DFT results

Q: What does r2SCAN give for La4Au2O9 [Pbcn]?
A: The ε_∞ is 4.83, the frequency of the softest optical mode at the Brillouin-zone center is 51 1/cm, the highest Γ-point phonon frequency including LO–TO splitting is 642 1/cm and the mean wavenumber of the polar vibrational modes is 153 1/cm.

Task: estimate the HSE06 result for titanyl sulfate (TiO(SO4)) [Pnma].
Answer: ε_∞ 3.32, frequency of the softest optical mode at the Brillouin-zone center -80 1/cm and highest Γ-point phonon frequency including LO–TO splitting 1316 1/cm

Q: What does PBE0 give for orthorhombic perovskite samarium scandate?
A: The ε_∞ is 4.17, the frequency of the softest optical mode at the Brillouin-zone center is 88 1/cm, the highest Γ-point phonon frequency including LO–TO splitting is 684 1/cm, the Δn(0) is 0.55 and the ω_min of the polar optical modes is 103 1/cm.

In experiments on MgAl2O4 (Fd-3m), the electronic permittivity is 2.96 (square of refractive index).
Q: What does r2SCAN give for MgAl2O4 spinel [Fd-3m]?
A: The ε_∞ is 2.90, the frequency of the softest optical mode at the Brillouin-zone center is 266 1/cm and the highest Γ-point phonon frequency including LO–TO splitting is 855 1/cm.

Task: estimate the r2SCAN result for Zn2SnSe4 [I-42m].
Answer: ε_∞ 6.97, frequency of the softest optical mode at the Brillouin-zone center 73 1/cm, highest Γ-point phonon frequency including LO–TO splitting 248 1/cm and mean wavenumber of the polar vibrational modes 155 1/cm

Task: estimate the HSE06 result for SbO(AsO4) [P212121].
Answer: ε_∞ 2.96, frequency of the softest optical mode at the Brillouin-zone center 33 1/cm and highest Γ-point phonon frequency including LO–TO splitting 990 1/cm

Task: estimate the r2SCANh result for lithium orthotantalate (Li3TaO4) [P2/c].
Answer: ε_∞ 3.46, frequency of the softest optical mode at the Brillouin-zone center 84 1/cm and highest Γ-point phonon frequency including LO–TO splitting 843 1/cm

Task: estimate the r2SCANh result for R-niobium pentoxide.
Answer: ε_∞ 4.44, frequency of the softest optical mode at the Brillouin-zone center 129 1/cm and highest Γ-point phonon frequency including LO–TO splitting 1010 1/cm

Q: What does HSE06 give for SrCa2(PO4)2 [R-3m]?
A: The ε_∞ is 2.91, the frequency of the softest optical mode at the Brillouin-zone center is -115 1/cm and the highest Γ-point phonon frequency including LO–TO splitting is 1170 1/cm.

Q: What does r2SCAN0 give for barium indium tantalate (Ba2InTaO6) [Fm-3m]?
A: The ε_∞ is 3.96, the frequency of the softest optical mode at the Brillouin-zone center is 85 1/cm and the highest Γ-point phonon frequency including LO–TO splitting is 851 1/cm.

Task: estimate the HSE06 result for hexagonal perovskite Ba5Nb4O15.
Answer: ε_∞ 4.37, frequency of the softest optical mode at the Brillouin-zone center 59 1/cm and highest Γ-point phonon frequency including LO–TO splitting 878 1/cm

Q: What does r2SCANh give for natrotantite (Na2Ta4O11)?
A: The ε_∞ is 4.50, the frequency of the softest optical mode at the Brillouin-zone center is 59 1/cm and the highest Γ-point phonon frequency including LO–TO splitting is 911 1/cm.

Q: What does HSE06, on the structure from r2SCAN+U give for PbNi(BO3)2 [R-3]?
A: The ε_∞ is 4.08.

Task: estimate the r2SCAN result for TlIn2GaTe4 [I222].
Answer: ε_∞ 11.89, frequency of the softest optical mode at the Brillouin-zone center -20 1/cm and highest Γ-point phonon frequency including LO–TO splitting 209 1/cm

Task: estimate the r2SCAN result for Ca3Al3N5 [P-1].
Answer: ε_∞ 4.80, frequency of the softest optical mode at the Brillouin-zone center 89 1/cm, highest Γ-point phonon frequency including LO–TO splitting 873 1/cm and mean wavenumber of the polar vibrational modes 148 1/cm

Task: estimate the HSE06+D3 result for chalcopyrite In0.5Ga0.5P.
Answer: ε_∞ 8.89, frequency of the softest optical mode at the Brillouin-zone center 81 1/cm and highest Γ-point phonon frequency including LO–TO splitting 408 1/cm